Simulation summary

crystal; system; functional; distance between the film's outermost nuclei other than H [Å]; shortest distance between two atoms other than H [Å]
lonsdaleite Si(10-10) surface; 16.7 Å layer with hydrogen surface passivation; DFT-PBE; 14.38; 2.355